formula; space group; system; theory; remark; log10 of the solubility in P atoms per host atom (100 °C); log10 of the solubility in P atoms per host atom (400 °C); log10 of the solubility in P atoms per host atom (800 °C)
Ti2AlC; P6_3/mmc, hexagonal; interstitial P atom (P_i), under 1 bar each of PH3 and H2, if no compound forms; r²SCAN+rVV10 on rescaled r²SCAN geometries; "not checked against measurements; beyond the dilute limit, so only a formal value"; 10.8; 6.2; 4.3
TiAlN2; I4_1/amd, tetragonal; interstitial P atom (P_i), P takes a site of N and pushes that atom out, under 1 bar of P2, if no compound forms; PBEsol on rescaled r²SCAN geometries; "not checked against measurements; the small cell strains the interstitial, raising its energy"; -90.6; -52.4; -34.7